Computed values

Task: estimate the r2SCAN+rVV10 on rescaled rev-vdW-DF2 geometries result for an atomic N overlayer on the Si-terminated (021) facet of ZrSi2 (axes c < a < b, 4.9 N atoms/nm²) (remark: the same calculation in rev-vdW-DF2 missed its lab check on pure metals).
Answer: ⟨E_ads⟩ per N, reference NH3(g) − 3/2 H2(g), negative if exothermic 0.01 eV